GGA-PBEsol predicts that YAgSe2 (space group P3m1) has a static εr of 16.
GGA-PBEsol predicts that GaAl2BP4 (space group Pm) (remark: doubtful) has a static εr of 11.
GGA-PBEsol gives SnZrCl6 (space group R-3) a static εr of 38.
r²SCAN predicts that chalcopyrite AgAlS2 (at a pressure of 1 GPa) has a static εr of 8.
r²SCAN gives ordered Cs1.5Rb0.5Te (space group P-4m2) a static εr of 6.
GGA-PBEsol gives ZnC4H4Se2S2 (space group C2) a static εr of 5.
r²SCAN predicts that ordered MgSe0.2S0.4Te0.4 (space group Imm2) has a static εr of 7.
r²SCAN gives KAgF6 (space group R-3m) (at a pressure of 4.5 GPa) a static εr of 5.
DFT-LDA gives AlP (space group P42/mnm) ((100) plane strained biaxially by +1.5%) a static εr of 11. Measurements on unstrained AlP (F-43m) find a static permittivity of 9.8 (300 K).
r²SCAN gives Zn2BN2Cl (space group C2/c) a static εr of 9.
GGA-PBEsol predicts that Cs2SeCl4Br2 (space group I4/mmm) (-3% biaxial strain in the (001) plane) has a static εr of 7.
GGA-PBEsol gives Ba2Sc2O5 (space group C2/m) a static εr of 16.